Q: What does PET-MAD-S 1.6 (machine-learned potential) give for TiGa2F8 (space group C2/m)?
A: The energy of formation is -3.04 eV/atom.

Q: What does r2SCAN meta-GGA give for Hf2Ru3N5 (space group I4/mmm) (on the lattice of Hf2Ti3N5)?
A: The net moment is 0.21 μB/atom.

Q: What does MACE-MPA-0 (machine-learned potential) give for Ta5CN4 (space group #166)?
A: The volume is 11.0 Å³/atom.

Q: What does HSE06 hybrid DFT give for Ga2Al3NAs4 (space group #160) (remark: doubtful: it includes the strain energy of another functional's geometry)?
A: The energy of formation is -0.47 eV/atom.

Q: What does HISS give for Ti6Nb3FeRu2 (space group Cmmm) (-4.5% uniaxial strain along [100])?
A: The density of states within about 0.4 eV of the Fermi level is 0.512 states/eV per atom.

Task: estimate the PBEsol+D3(BJ) result for C10H6Tl2F4N4 (space group C2/m).
Answer: mean electron mass 2.38 m_e

Q: What does r²SCAN+D3(BJ) give for C8H12 (space group C2/c) (at 4 GPa)?
A: The longest distance from C to its first shell of neighbours is 1.525 Å and the change in volume is -18.15 %.

Task: estimate the AM05 result for Hf4N3 (space group #12) ((001) in-plane biaxial strain of -2%).
Answer: density of states within about 0.2 eV of the Fermi level 0.337 states/eV per atom

Task: estimate the HLE16 result for Sc2TiVO6 (space group #146) (remark: not the ground state; doubtful).
Answer: mean electron mass 2.29 m_e

Task: estimate the DFT (PBEsol) result for C4H12Cl2CoN20 (space group #104) (remark: doubtful).
Answer: hole mass (harmonic mean over directions) 1.423 m_e

Task: estimate the SevenNet-l3i5 (machine-learned potential) result for Ni7Ge (space group #187).
Answer: lowest optical phonon at the zone centre (negative if imaginary) 92.98 cm⁻¹

Q: What does DFT (PBEsol) give for Be3Zn4S5Se2 (space group #160)?
A: The calculated band gap is 2.61 eV.